1. a-InGaZnO<sub>4</sub> at a low density of 5.53 g/cm³, In atom (neighbours O at 2.06, 2.07, 2.12, 2.22, 2.37 and 2.42 Å; nearest metal Zn at 2.96 Å; 4.57 Å from the defect) at an O vacancy (charge +1; the missing O was bonded to 3 In and 1 Ga; nearest metals In at 1.7 Å, Ga at 2.0 Å, In at 2.5 Å, In at 2.5 Å and Zn at 3.3 Å): r²SCAN (remark: a learned potential made the glass; this form is never the stable one in HSE06) site-projected s spin magnetisation (PAW sphere) 0.002 electrons, p component of the local spin magnetization in the PAW sphere 0.001 electrons, atomic d spin population ρ<sub>d</sub> within the PAW radius 0.001 electrons